Calculations on KIn$_2$F$_7$ in Cmmm with r²SCAN (remark: without LO-TO splitting) yield an ω$_{max}$(Γ) of 546 1/cm.
With r²SCAN, we obtain for TlAcSe$_2$ in R-3m (remark: without LO-TO splitting) an ω$_{max}$(Γ) of 141 1/cm.
With r²SCAN, we obtain for AlRhO$_3$ in R3m (remark: without LO-TO splitting) an ω$_{max}$(Γ) of 710 1/cm.
Calculations on strontium chlorapatite (Sr$_5$(PO$_4$)$_3$Cl) with r²SCAN+rVV10 (remark: without LO-TO splitting) yield an ω$_{max}$(Γ) of 1105 1/cm.
With r²SCAN, we obtain for CaZnAsH in P3m1 (remark: without LO-TO splitting) an ω$_{max}$(Γ) of 1319 1/cm.
Calculations on Hg$_2$SnSe$_4$ in I-42m with r²SCAN (remark: without LO-TO splitting) yield an ω$_{max}$(Γ) of 230 1/cm.
With r²SCAN+rVV10, we obtain for LiSCN in C2/m (remark: without LO-TO splitting) an ω$_{max}$(Γ) of 2109 1/cm.
Calculations on Ba$_2$Ca(BO$_3$)$_2$ in C2/m with r²SCAN (remark: without LO-TO splitting) yield an ω$_{max}$(Γ) of 1228 1/cm.